Computed values

- SnSc₆GeO₄ in C2/m: SevenNet-l3i5 (machine-learned potential) formation energy -2.0 eV per atom
- Mo₅W in P3̄m1: DFT (PBEsol) volume per atom 15 Å³ per atom
- Ga₃Al₃Zn₂Fe in P6̄2m: DFT (PBEsol) calculated energy gap 0.0 eV
- NiIrCoSi₆ in P3m1: vdW-DF-cx (remark: doubtful: it includes the strain energy of another functional's geometry) formation energy -0.4 eV per atom
- SrO in P63/mmc: WC CBM effective mass 0.33 m0 [lab value: SrO (Fm-3m): electron mass 0.77 m_e (polaron, Hall mobility)]
- La5V2O12 in C2/m, no spin: DFT (PBEsol) relative energy vs. FM start 65.14 meV per V atom
- cubic V₃Si, uniaxial strain ∥ [111]: +1.5%: DFT-LDA calculated energy gap 0.0 eV [lab value: unstrained V3Si (Pm-3n): band gap 0 eV (a metal, no gap)]
- SnCdPb₂Se₄ in P3m1: PBE0 calculated energy gap 2.0 eV
- AlHg₂LiSe₄ in I4̄2m: hybrid DFT (HSE06) calculated energy gap 1.6 eV
- Cs2MgSnS4 in I-42m: r2SCAN-L hole conductivity effective mass (directional harmonic mean) 0.946 m0
- PtEu in Cmcm: DFT (PBEsol) Fermi velocity averaged over the Fermi surface 0.529 10⁵ m/s, spin polarization around the Fermi energy 94.55 %, max. atomic spin moment ms 6.462 μ_B
- AlCrF₆ in R3̄: LDA+U hole conductivity effective mass (directional harmonic mean) 3.500 m0, max. atomic spin moment ms 2.770 μ_B
- NbZrSTe3 in P3m1: DFT-LDA formation energy -0.8 eV per atom
- Ge₂SiN₄ in I4̄2d, under uniaxial strain of +2% in the [001] direction, other dimensions fixed: GW (G0W0@r2SCAN) optical absorption threshold at 10 per micron 5.844 eV, reflectance R at λ = 589 nm 13.08 %, real part of the complex refractive index at 589 nm 2.133, optical constant k at λ = 589 nm 0.000, real part of the complex refractive index at 193 nm 2.621, optical constant k at λ = 193 nm 0.239
- Ag₃LiSc₄ in P4/mmm: PET-OMAD-S (machine-learned potential) K0 66 GPa
- CrBaO₄ in I4₁/a, pressure: 2.5 GPa: DFT (PBEsol) CBM effective mass 3.40 m0
- Zn₂Ti₆C in Fm3̄m: PBEsol+DMFT maximum long-time d-shell magnetic moment in the paramagnetic phase 0.267 μ_B, maximum short-time (τ = 0) d-shell moment 1.670 μ_B, quasiparticle mass renormalisation 1.257
- SnHgCu₂S₂Se₂ in C2: DFT-LDA (remark: doubtful: it includes the strain energy of another functional's geometry) energy per atom referenced to the Fmm2 atomic arrangement 0.031 meV/atom
- Ta3Ti2W3 in Immm, -1.6% uniaxial strain along [001]: DFT (r2SCAN) volume per atom 17 Å³ per atom
- Li₄HF₃ in Pm3̄m, uniaxial strain ∥ [111]: -1.5%: WC hole conductivity effective mass (directional harmonic mean) 2.063 m0, strain energy per atom 0.769 meV/atom, uniaxial normal stress (compression negative) -2.037 GPa
- Ru₃NbTa in I4mm: BEEF-vdW DOS near EF (about ±0.4 eV) 0.723 states/eV per atom
- cubic perovskite PbCsCl₃, uniaxial strain ∥ [110]: +3%: GW (G0W0@PBE) calculated energy gap 3.3 eV
- AlPt₂Sc₂ in Immm, cell parameters taken from Sc₂Co₂Al: hybrid DFT (HSE06) calculated energy gap 0.0 eV
- Cu₃Nb in Fm3̄m: WC DOS near EF (about ±0.2 eV) 0.385 states/eV per atom, Fermi velocity averaged over the Fermi surface 3.994 10⁵ m/s
- Al4W2Mo3 in P-3m1: PET-OMAD-S (machine-learned potential) elastic stiffness coefficient c11 282.2 GPa, elastic stiffness coefficient c12 170.5 GPa, elastic stiffness coefficient c13 98.87 GPa, elastic stiffness coefficient c33 363.0 GPa, elastic stiffness coefficient c44 -62.65 GPa
- PbSnCaSrTe₄ in P2/m, uniaxial strain ∥ [010]: +3%: MVS CBM effective mass 0.28 m0
- CH4N2O in P21212, at 1 GPa: RS-DDH calculated minimum direct energy gap 9.044 eV
- C₆H₁₂N₂PdS₄ in P1̄, pressure: 6 GPa: EV93 (remark: doubtful) CBM effective mass 1.34 m0
- Al₃Cu₃Co₂ in Pmmm: DFT (r2SCAN) net magnetic moment μ 0.2 μB/atom
- AlWO₄ in Cm: vdW-DF2 (remark: doubtful: it includes the strain energy of another functional's geometry) energy per atom referenced to the C2/m atomic arrangement 132.6 meV/atom
- LaCsGe₂O₆ in P4/mmm: HSEsol calculated energy gap 0.9 eV
- CdV2O6 in Amm2: DFT (PBEsol) frequency of the lowest Γ-point optical mode (negative values denote imaginary frequencies) 43.05 cm-1, relative permittivity εr (electronic contribution, averaged over directions) 3.778, direction-averaged n(0) 1.944